[r2SCAN+rVV10 shifted to the HSE06 gap] Bi₂RhS₄Cl [C2/m]: computed absorption onset relative to the band gap = 0.30 eV, photon energy hν at the 10 per micron onset of direct absorption = 2.11 eV, direct absorption coefficient at 589 nm = 9.6 per μm, ideal solar cell efficiency for a 0.5 μm thick absorber with direct absorption only = 22.1 %